Calculated properties

At the optB88-vdW//rev-vdW-DF2 level, the elementary step CH3CH2I* → CH2CH2I* + H* on Ru(0001) precovered with 1.9 cyclopentadienyl groups per nm² (surface cell area 1.59 nm²) (remark: the same calculation in rev-vdW-DF2 missed its lab check on clean surfaces' barriers; the saddle is mainly another motion than the bond's breaking; a reactant or product has no intact minimum; the clean surface's cell may differ in width; the clean surface's value is doubtful; further bonds break past the saddle) shows a ΔEa,app (covered − clean), with gas-phase reference states of 0.17 eV.
At the RPBE//rev-vdW-DF2 level, the reaction Cu(dmap)2* + H* → Cu(dmap)* + Hdmap* on Al-terminated θ-CuAl2(001) precovered with 16.4 H per nm² (1.83 nm² cell, Hdmap: 1-dimethylamino-2-propanol, dmap: 1-dimethylamino-2-propoxide) (remark: the barrier may be far too high, as the path may not begin at the reactant's lowest pose; the surface itself rearranges; the layer rearranges into a higher form than its reference, and a lower one may exist; may include a further rebuilding of the surface; the clean surface was searched harder than the layer; the clean surface's cell may differ in width; the clean surface's value is doubtful) shows a ΔEa,app (covered − clean), with gas-phase reference states of 4.06 eV.
At the rev-vdW-DF2 level, the reaction CH3CH2I* → C2H5* + I* on Rh(111) precovered with 1.9 (MeCp) per nm² (1.57 nm² cell) (remark: this method missed its lab check on clean surfaces' barriers; the clean surface's cell may differ in width) shows a ΔEa,app (covered − clean), with gas-phase reference states of 0.16 eV.
According to r²SCAN+rVV10//rev-vdW-DF2, the reaction Ni(dmap)2* → Ni(CH3N(CH3)CH2C(CH3)O)(dmap)* + H* on Ni/Si-terminated NiSi(111) precovered with 7.8 Ni per nm² (1.54 nm² cell, dmap: 1-dimethylamino-2-propoxide) (remark: the same calculation in rev-vdW-DF2 missed its lab check on clean surfaces' barriers; the barrier may be too high, as the path starts above the reactants' lowest state; the clean surface was searched harder than the layer; it binds differently on the clean surface) has a ΔEa,app (covered − clean), with gas-phase reference states of 0.64 eV.
At the RPBE//rev-vdW-DF2 level, the elementary step Mo(C6H6)2* → Mo(C6H6)* + C6H6* on the Si-terminated tetragonal MoSi2(112) slab bearing 3.6 N(CH3)2 species per nm² (surface cell area 1.65 nm²) (remark: the barrier may be too high, as the path starts above the reactants' lowest state; the clean surface's value is doubtful; only an estimate, as no saddle converged; it binds differently on the clean surface) shows a ΔEa,app (covered − clean), with gas-phase reference states of 2.39 eV.
At the RPBE//rev-vdW-DF2 level, Ir(acac)(CO)2_ad → Ir(CH3C(O)CC(CH3)O)(CO)2_ad + H_ad on iridium (211) bearing 2.2 preadsorbed Si per nm² (1.82 nm² cell, acac: acetylacetonate) (remark: it binds differently on the clean surface) shows a ΔEa,app (covered − clean), with gas-phase reference states of 0.46 eV.
At the optB88-vdW//rev-vdW-DF2 level, the reaction Mo(CH2CHCH2)Cp(CO)2* → Mo(CH2CHCH2)(CO)2* + (Cp)* on Mo(110) precovered with 4.6 O per nm² (surface cell area 1.75 nm²) (remark: the same calculation in rev-vdW-DF2 missed its lab check on clean surfaces' barriers; the barrier may be too high, as the path starts above the reactants' lowest state; DFT didn't follow the whole path; the clean surface's value is doubtful) shows a ΔEa,app (covered − clean), with gas-phase reference states of 1.26 eV.
At the rev-vdW-DF2 level, the reaction AlH(CH3)2* → AlH(CH3)* + CH3* on Al-terminated Al3Ta(110) precovered with 8.6 CH3 per nm² (1.4 nm² cell) (remark: this method missed its lab check on clean surfaces' barriers; the layer has a lower arrangement that the search missed; the surface itself rearranges; the layer rearranges into a higher form than its reference, and a lower one may exist; only an estimate, as no saddle converged; a reactant or product has no intact minimum; it binds differently on the clean surface) shows a ΔEa,app (covered − clean), with gas-phase reference states of 1.25 eV.